Calculated properties

TPSS gives intermetallic V2W (#164) a DOS within ~0.4 eV of EF of 1.168 states/eV per atom. HISS gives LiZn2AlSe4 (lithium zinc aluminum selenide) (#121) a calculated direct band gap of 3.576 eV, a harmonic mean of the directional hole effective masses of 0.540 m_0, a Hill-averaged shear modulus GH of 26.38 GPa, an isotropic Young's modulus in the Voigt–Reuss–Hill (VRH) scheme of 68.27 GPa, a C11 of 77.34 GPa and a C12 of 41.35 GPa. RS-DDH predicts that Ca3PCl3 (Cmmm) has a calculated electronic band gap of 3.46 eV. r²SCAN+SOC gives intermetallic WRu3 (#139) a DOS within ~0.2 eV of EF of 0.810 states/eV per atom and a ⟨vF⟩ of 4.986 10⁵ m/s. PET-MAD-S 1.6 (machine-learned potential) gives TaNbMo6 (P4/mmm) (-1% biaxial strain in the (100) plane) a lowest optical-branch frequency at the BZ center (negative for an imaginary mode) of 109.9 cm⁻¹. r2SCAN meta-GGA predicts that Sr2SnSi2 (strontium tin silicide) (#10) has an atomic volume of 27.1 Å^3/atom. evGW0@r²SCAN predicts that cubic strontium dichloride (-1.6% uniaxial strain along [110]) has a calculated electronic band gap of 8.21 eV. Experimentally, unstrained SrCl2 (Fm-3m) has a band gap of 7.5 eV. rev-vdW-DF2 predicts that Li3Ag2HgAt6 (#157) has a DOS within ~0.4 eV of EF of 0.225 states/eV per atom. DFT (PBEsol) predicts that CdSe (cadmium(II) selenide) (#194) has a DOS within ~0.2 eV of EF of 0.056 states/eV per atom and an energy relative to zinc blende of 122.1 meV/atom. LAK predicts that CsRbBi2S4 (C2) (remark: doubtful: it includes the strain energy of another functional's geometry) has a ΔEf of -0.90 eV/atom. DFT-LDA gives V3Mo2Ru (P4/mmm) (remark: doubtful: it includes the strain energy of another functional's geometry) a ΔEf of -0.19 eV/atom. HSE06+D3 gives CdI2-type silicon(IV) sulfide (-0.5% uniaxial strain along [11-20]) a lowest optical-branch frequency at the BZ center (negative for an imaginary mode) of 241.8 cm⁻¹. DFT-LDA predicts that Ga4AlN4As (#119) (at 5 GPa) has a DOS within ~0.2 eV of EF of 0.083 states/eV per atom. r2SCAN meta-GGA predicts that rhombohedral perovskite potassium niobium oxide (+1% biaxial strain in the (0001) plane) has an a-axis lattice constant of 5.737 Å, a cell length c of 6.950 Å, a density of 4.526 g/cm3, a mean nearest-neighbour distance of 2.064 Å, a shortest O nearest-neighbour distance of 1.890 Å and a largest O–ligand distance in the first coordination shell of 2.166 Å. Measurements on unstrained KNbO3 (Amm2) find a density of 4.59 g/cm³ (298 K). DFT-LDA predicts that K3SbTe3 (#160) has a calculated electronic band gap of 0.79 eV. r2SCAN meta-GGA predicts that BaMgBO3F (#174) has an atomic volume of 13.5 Å^3/atom.